rev-vdW-DF2 gives the band of the O-H stretch of hydrogen-bonded OH bonded to Si (the lower in wavenumber of 2 such; one mode per cell) on OH-terminated amorphous SiO2 (4.1 OH nm⁻²) (1.5 nm² supercell) (remark: one small patch, and a learned potential made the glass) a mean length of the stretching bonds of 0.991 Å.
r2SCAN+rVV10 predicts that the band of the Ge-Si stretch of SiH bonded to two Cl and Ge (mixed with the skeletal bend at SiH bonded to two Cl and Ge; one mode per cell) at the reacting site after the step SiH2Cl2(g) → SiHCl2* + H* (at two bonded surface atoms (bare Ge and bare Ge)) on (110)-oriented silicon with hydrogen surface termination outside the reaction site (1.3 nm² supercell) (remark: the product may have lower forms) has a mean length of the stretching bonds of 2.399 Å, a Cartesian force constant between the bond's two atoms (along the bond) of 7.9 eV/Å² and a share of the named motion in the band of 63 %.